Simulation summary

orthorhombic AsPSnZn (Pmm2) / DFT-PBE / lattice parameter a 4.120 Å / b lattice parameter 4.128 Å / c lattice constant 5.796 Å